Simulation summary

antifluorite dimagnesium carbide, +3% equibiaxial strain in (001) / vdW-DF3-opt1 (remark: without LO-TO splitting) / highest phonon wavenumber at q = 0 (without LO–TO splitting): 379 cm⁻¹
TiPt2S2Se4 [P3m1, no. 156] / HSE06+D3(BJ) (remark: without LO-TO splitting) / highest phonon wavenumber at q = 0 (without LO–TO splitting): 354 cm⁻¹